First-principles data

| Formula | Case | Method | Remark | Stable charge state (E_F at VBM of orthorhombic Hf0.5Zr0.5O2) [e] | Equilibrium defect charge state for E_F at the orthorhombic Hf0.5Zr0.5O2 CBM [e] |
|---|---|---|---|---|---|
| an O vacancy with added H and F near the interface of orthorhombic Hf0.5Zr0.5O2(100) on amorphous SiO2 | 0.7 Å into the orthorhombic Hf0.5Zr0.5O2 from interface 1 | TASK | one site in one model; shallow levels aren't counted; its depth differs with its charge | 2 | -2 |
| an O vacancy with 2 N in place of 2 O beside it near the interface of orthorhombic Hf0.5Zr0.5O2(100) on amorphous Al2O3 | 0.7 Å into the amorphous Al2O3 from interface 1 | HISS | one site in one model; shallow levels aren't counted | 2 | -2 |